DFT results

formula & space group & case & theory & remark & result \\
\hline
SnSi$_{4}$C & Cm, #8 & - & r2SCAN & - & average volume per atom 18.7 Å^3/atom \\
Cd$_{2}$GeSiAs$_{4}$ & I$\bar{4}$, #82 & at 1.5 GPa & HSE06 & - & a-axis lattice constant 5.912 angstrom; cell length c 11.04 angstrom; ρ$_{calc}$ 5.381 g/cm3; mean nearest-neighbour (NN) spacing 2.431 angstrom; shortest Cd–neighbor distance in the first coordination shell 2.628 angstrom; longest Cd–X distance (X = first-shell neighbor) 2.634 angstrom \\
potassium lithium tin sulfide KLiSnS$_{2}$ & C2/m, #12 & - & PBEsol & doubtful & harmonic average of the effective mass of holes over crystal directions 3.030 mₑ \\
Nb-Au compound Nb$_{2}$Au & I4/mcm, #140 & - & PET-OMat-S (machine-learned potential) & without LO-TO splitting & highest phonon wavenumber at q = 0 (without LO–TO splitting) 248 cm^-1 \\